amorphous In-Ga-Zn oxide (In:Ga:Zn = 1:2:1), O atom (bonded to 3 Ga at 1.84 to 1.90 Å), defect-free, quenched sample 7 | LAK on r²SCAN geometries (remark: such values missed their lab check; a learned potential made the glass) | quadrupole coupling C_Q of ¹⁷O: 4.93 MHz
amorphous In-Ga-Zn oxide (In:Ga:Zn = 1:3:2), O atom (bonded to 3 Ga at 1.83 to 1.96 Å), defect-free, quenched sample 8 | LAK on r²SCAN geometries (remark: such values missed their lab check; a learned potential made the glass) | quadrupole coupling C_Q of ¹⁷O: -3.28 MHz
amorphous Ga-Zn oxide (Ga:Zn = 5:1), O atom (bonded to 2 Ga and 2 Zn; to 2 Ga and 1 Zn without the defect; 2.45 Å from the defect) at interstitial H (charge -1; as a hydroxyl; nearest metals Zn at 2.5 Å, Ga at 2.5 Å, Ga at 2.5 Å, Ga at 2.6 Å and Ga at 2.8 Å) | r2SCAN (remark: such values missed their lab check; a learned potential made the glass; metals trap two of the electrons; includes a lasting rearrangement of the glass) | quadrupole coupling C_Q of ¹⁷O: -2.93 MHz | field-gradient asymmetry η: 0.55
amorphous indium gallium oxide with an atomic In:Ga ratio of 1:2, O atom (bonded to 3 Ga at 1.82 to 2.15 Å), defect-free, quenched sample 6 | LAK on r²SCAN geometries (remark: such values missed their lab check; a learned potential made the glass) | quadrupole coupling C_Q of ¹⁷O: 5.33 MHz
non-crystalline In–Ga–Zn oxide with [In]:[Ga]:[Zn] = 10:1:1, O atom (of a hydroxyl; neighbours In at 2.14 Å (which has 6 O), In at 2.20 Å (5 O), In at 2.39 Å (6 O); H at 0.974 Å; 0.97 Å from the defect) at an O vacancy holding two H (charge +2; as one H on metal and a hydroxyl; the missing O was bonded to 2 In and 1 Ga; nearest metals Ga at 1.8 Å, In at 2.0 Å, In at 2.3 Å, In at 3.2 Å and In at 3.5 Å) | LAK on r²SCAN geometries (remark: such values missed their lab check; a learned potential made the glass) | quadrupole coupling C_Q of ¹⁷O: -6.39 MHz | field-gradient asymmetry η: 0.51
amorphous gallium zinc oxide with an atomic Ga:Zn ratio of 1:2, O atom (bonded to 1 Ga and 3 Zn; 3.58 Å from the defect) at an O vacancy (charge +2; the missing O was bonded to 1 Ga and 2 Zn; nearest metals Zn at 2.0 Å, Ga at 2.0 Å, Zn at 2.2 Å, Ga at 3.2 Å and Zn at 3.2 Å) | r2SCAN (remark: such values missed their lab check; a learned potential made the glass; includes a lasting rearrangement of the glass) | quadrupole coupling C_Q of ¹⁷O: 3.08 MHz | field-gradient asymmetry η: 0.78
amorphous indium zinc oxide with an atomic In:Zn ratio of 1:2, O atom (bonded to 1 In and 3 Zn; 2.63 Å from the defect) at interstitial H (charge +1; as a hydroxyl; nearest metals Zn at 2.4 Å, Zn at 2.5 Å, Zn at 2.6 Å, Zn at 2.7 Å and In at 2.7 Å) | HSE06 on r²SCAN geometries (remark: such values missed their lab check; a learned potential made the glass) | quadrupole coupling C_Q of ¹⁷O: 5.17 MHz
low-density amorphous InGaZnO4 (5.24 g/cm³), O atom (bonded to 2 Ga; 2.61 Å from the defect) at an O vacancy holding one H (charge -1; as H on metal; the missing O was bonded to 1 In, 1 Ga and 1 Zn; nearest metals Ga at 1.5 Å, Zn at 1.7 Å, In at 2.3 Å, Zn at 3.0 Å and Zn at 3.3 Å) | HSE06 on r²SCAN geometries (remark: such values missed their lab check; a learned potential made the glass; it may ionize in a larger cell; metals trap two of the electrons, and in HSE06 such forms are almost never as stable as charge +1) | quadrupole coupling C_Q of ¹⁷O: 4.91 MHz
amorphous indium zinc oxide with an atomic In:Zn ratio of 1:3, O atom (bonded to 4 Zn; 3.02 Å from the defect) at an O vacancy (charge 0; the missing O was bonded to 2 In and 1 Zn; nearest metals In at 2.0 Å, In at 2.1 Å, Zn at 2.6 Å, Zn at 2.8 Å and Zn at 3.4 Å) | LAK on r²SCAN geometries (remark: such values missed their lab check; a learned potential made the glass; it may ionize in a larger cell; the sign means little, as η is near 1) | quadrupole coupling C_Q of ¹⁷O: 1.59 MHz
amorphous indium zinc oxide with an atomic In:Zn ratio of 2:1, O atom (bonded to 2 In and 2 Zn at 2.01 to 2.25 Å), defect-free, quenched sample 5 | LAK on r²SCAN geometries (remark: such values missed their lab check; a learned potential made the glass) | quadrupole coupling C_Q of ¹⁷O: 1.19 MHz
non-crystalline In–Ga–Zn oxide with [In]:[Ga]:[Zn] = 2:1:2, O atom (bonded to 1 In, 1 Ga and 2 Zn; 3.32 Å from the defect) at an O vacancy holding two H (charge +2; as one H on metal and a hydroxyl; the missing O was bonded to 2 In and 1 Zn; nearest metals In at 1.8 Å, Zn at 2.5 Å, Zn at 2.7 Å, In at 2.8 Å and Zn at 3.2 Å) | LAK on r²SCAN geometries (remark: such values missed their lab check; a learned potential made the glass; the structure isn't a minimum in HSE06; includes a lasting rearrangement of the glass) | quadrupole coupling C_Q of ¹⁷O: 1.65 MHz
non-crystalline In–Ga–Zn oxide with [In]:[Ga]:[Zn] = 3:2:1, O atom (bonded to 2 In and 1 Ga at 1.85 to 2.12 Å), defect-free, quenched sample 4 | r²SCAN with semicore states (remark: such values missed their lab check; a learned potential made the glass) | quadrupole coupling C_Q of ¹⁷O: 5.67 MHz
amorphous indium zinc oxide with an atomic In:Zn ratio of 5:1, O atom (bonded to 4 In; 2.73 Å from the defect) at interstitial H (charge -1; as H on metal; nearest metals In at 1.9 Å, In at 1.9 Å, In at 3.1 Å, In at 3.3 Å and Zn at 3.4 Å) | HSE06 on r²SCAN geometries (remark: such values missed their lab check; a learned potential made the glass; usually not the lowest form at this charge) | quadrupole coupling C_Q of ¹⁷O: 1.95 MHz
amorphous In-Ga oxide (In:Ga = 1:5), O atom (bonded to 3 Ga; 2.42 Å from the defect) at an O vacancy holding one H (charge +1; as H on metal; the missing O was bonded to 4 Ga; nearest metals Ga at 1.9 Å, Ga at 2.1 Å, Ga at 2.5 Å, Ga at 2.7 Å and Ga at 3.0 Å) | r2SCAN (remark: such values missed their lab check; a learned potential made the glass; the structure isn't a minimum in HSE06; includes a lasting rearrangement of the glass) | quadrupole coupling C_Q of ¹⁷O: 5.15 MHz | field-gradient asymmetry η: 0.59
amorphous indium zinc oxide with an atomic In:Zn ratio of 1:5, O atom (bonded to 4 Zn; 3.33 Å from the defect) (the lower in coupling of 2 such) at an O vacancy (charge 0; the missing O was bonded to 1 In and 3 Zn; nearest metals Zn at 1.7 Å, Zn at 1.7 Å, Zn at 1.7 Å, In at 2.5 Å and In at 3.4 Å) | LAK on r²SCAN geometries (remark: such values missed their lab check; a learned potential made the glass) | quadrupole coupling C_Q of ¹⁷O: 0.88 MHz
amorphous In-Ga-Zn oxide (In:Ga:Zn = 3:1:2), O atom (bonded to 2 In and 1 Ga; 1.66 Å from the defect) at interstitial H (charge -1; as a hydroxyl; nearest metals Ga at 2.3 Å, Zn at 2.6 Å, In at 2.7 Å, Ga at 2.8 Å and In at 2.8 Å) | LAK on r²SCAN geometries (remark: such values missed their lab check; a learned potential made the glass; it may ionize in a larger cell; metals trap two of the electrons, and in HSE06 such forms are almost never as stable as charge +1) | quadrupole coupling C_Q of ¹⁷O: 3.34 MHz
non-crystalline In–Ga–Zn oxide with [In]:[Ga]:[Zn] = 1:4:1, O atom (neighbours Ga at 1.87 Å (which has 3 O), Zn at 2.08 Å (4 O), In at 2.17 Å (5 O), Ga at 2.29 Å (5 O); 2.87 Å from the defect) at an O vacancy holding two H (charge 0; as two H on metals; the missing O was bonded to 3 Ga; nearest metals Ga at 2.1 Å, Ga at 2.3 Å, Ga at 2.9 Å, Zn at 3.0 Å and Ga at 3.2 Å) | r2SCAN (remark: such values missed their lab check; a learned potential made the glass; includes a lasting rearrangement of the glass) | quadrupole coupling C_Q of ¹⁷O: 2.83 MHz | field-gradient asymmetry η: 0.40
amorphous In2O3, O atom (bonded to 4 In; 2.83 Å from the defect) at an O vacancy holding two H (charge +2; as one H on metal and a hydroxyl; the missing O was bonded to 4 In; nearest metals In at 2.1 Å, In at 2.1 Å, In at 2.4 Å, In at 2.6 Å and In at 3.5 Å) | r2SCAN (remark: such values missed their lab check; a learned potential made the glass) | quadrupole coupling C_Q of ¹⁷O: 1.42 MHz | field-gradient asymmetry η: 0.52
amorphous gallium zinc oxide with an atomic Ga:Zn ratio of 2:1, O atom (bonded to 1 Ga and 2 Zn; 2.91 Å from the defect) at an O vacancy (charge 0; the missing O was bonded to 2 Ga and 1 Zn; nearest metals Ga at 1.6 Å, Zn at 1.8 Å, Ga at 2.3 Å, Ga at 2.5 Å and Zn at 3.4 Å) | r2SCAN (remark: such values missed their lab check; a learned potential made the glass; the sign means little, as η is near 1) | quadrupole coupling C_Q of ¹⁷O: 4.35 MHz | field-gradient asymmetry η: 0.98
non-crystalline In–Ga–Zn oxide with [In]:[Ga]:[Zn] = 2:3:1, O atom (bonded to 1 Ga and 2 Zn; 3.01 Å from the defect) at interstitial H (charge +1; as a hydroxyl; nearest metals Ga at 2.6 Å, Zn at 2.6 Å, In at 2.7 Å, In at 2.7 Å and In at 2.7 Å) | HSE06 on r²SCAN geometries (remark: such values missed their lab check; a learned potential made the glass; the structure isn't a minimum in HSE06; includes a lasting rearrangement of the glass) | quadrupole coupling C_Q of ¹⁷O: 3.81 MHz
amorphous gallium zinc oxide with an atomic Ga:Zn ratio of 1:1, O atom (bonded to 1 Ga and 3 Zn; 3.32 Å from the defect) at an O vacancy (charge 0; the missing O was bonded to 1 Ga and 2 Zn; nearest metals Zn at 1.4 Å, Ga at 1.7 Å, Zn at 1.9 Å, Ga at 3.1 Å and Ga at 3.4 Å) | r2SCAN (remark: such values missed their lab check; a learned potential made the glass; the sign means little, as η is near 1) | quadrupole coupling C_Q of ¹⁷O: 2.27 MHz | field-gradient asymmetry η: 0.95
amorphous Ga2O3, O atom (bonded to 3 Ga; 3.54 Å from the defect) at an O vacancy with one H 3.0 Å away (charge -1; as H on metal; the missing O was bonded to 3 Ga; the metals nearest to the vacant site are Ga at 1.5 Å, Ga at 1.8 Å, Ga at 2.3 Å, Ga at 3.2 Å and Ga at 3.5 Å) | HSE06 on r²SCAN geometries (remark: such values missed their lab check; a learned potential made the glass; metals trap two of the electrons) | quadrupole coupling C_Q of ¹⁷O: 5.71 MHz
non-crystalline In–Ga–Zn oxide with [In]:[Ga]:[Zn] = 2:1:3, O atom (bonded to 3 In; 3.91 Å from the defect) at interstitial H (charge -1; as H on metal; nearest metals Ga at 1.6 Å, In at 2.1 Å, In at 2.9 Å, Zn at 3.4 Å and Ga at 3.7 Å) | r2SCAN (remark: such values missed their lab check; a learned potential made the glass; usually not the lowest form at this charge; includes a lasting rearrangement of the glass) | quadrupole coupling C_Q of ¹⁷O: 3.73 MHz | field-gradient asymmetry η: 0.60
amorphous In-Ga-Zn oxide (In:Ga:Zn = 3:1:1), O atom (bonded to 3 In; 2.08 Å from the defect) at an O vacancy holding two H (charge +2; as one H on metal and a hydroxyl; the missing O was bonded to 1 In and 2 Ga; nearest metals Ga at 1.9 Å, Ga at 2.2 Å, In at 2.8 Å, In at 3.4 Å and In at 3.5 Å) | r2SCAN (remark: such values missed their lab check; a learned potential made the glass) | quadrupole coupling C_Q of ¹⁷O: 3.33 MHz | field-gradient asymmetry η: 0.43
amorphous indium gallium oxide with an atomic In:Ga ratio of 2:1, O atom (bonded to 1 In and 2 Ga at 1.86 to 2.10 Å), defect-free, quenched sample 7 | r²SCAN with semicore states (remark: such values missed their lab check; a learned potential made the glass) | quadrupole coupling C_Q of ¹⁷O: 4.38 MHz
non-crystalline In–Ga–Zn oxide with [In]:[Ga]:[Zn] = 1:1:4, O atom (bonded to 1 In, 1 Ga and 2 Zn at 1.86 to 2.25 Å), defect-free, quenched sample 5 | LAK on r²SCAN geometries (remark: such values missed their lab check; a learned potential made the glass; the sign means little, as η is near 1) | quadrupole coupling C_Q of ¹⁷O: 1.57 MHz
amorphous indium gallium oxide with an atomic In:Ga ratio of 3:1, O atom (bonded to 3 In; 1.73 Å from the defect) at interstitial H (charge +1; as a hydroxyl; nearest metals Ga at 2.4 Å, In at 2.6 Å, In at 2.7 Å, In at 2.9 Å and In at 3.1 Å) | r2SCAN (remark: such values missed their lab check; a learned potential made the glass) | quadrupole coupling C_Q of ¹⁷O: 3.88 MHz | field-gradient asymmetry η: 0.72